Crystal, Case, Method, Remark, Result
the gas-phase dissociation TaBr5 → TaBr4 + Br, -, B2GP-PLYP-D3(BJ)//ωB97X-D3(BJ), not checked against measurements, energy required to break the bond at T = 0 K 3.03 eV
a-InGaZnO₄, "Ga atom (bonded to 4 O at 1.80 to 1.90 Å), undefected host, quenched structure no. 8", HSE06 on r2SCAN geometries, such values missed their lab check; a learned potential made the glass, C_Q(⁷¹Ga) 23.6 MHz
the reaction Mo(CH2CHCH2)Cp(CO)2* → Mo(cyclo[CCHCHCHCH])(CH2CHCH2)(CO)2* + H* on Mo(110) precovered with 11.4 H per nm², 1.75 nm² cell, harmonic transition-state theory on optB88-vdW//rev-vdW-DF2, "the same calculation in rev-vdW-DF2 missed its lab check on clean surfaces' barriers; may be too fast, as any rise to the separated fragments isn't counted", decadic logarithm of the reactive sticking coefficient at 300 °C in the absence of blocking by the layer 0.0
the reaction CO* → C* + O* on Rh(111) precovered with 4.0 CHC per nm², 1.01 nm² cell, r2SCAN+rVV10//rev-vdW-DF2, "the same calculation in rev-vdW-DF2 missed its lab check on clean surfaces' barriers; the barrier may be too high, as the path starts above the reactants' lowest state; the surface itself rearranges; the layer rearranges into a higher form than its reference, and a lower one may exist; the slab's lower magnetic state isn't used", "transition-state energy relative to the gas-phase reactant 1.23 eV; TS energy shift, covered minus clean surface, gas-referenced 0.70 eV"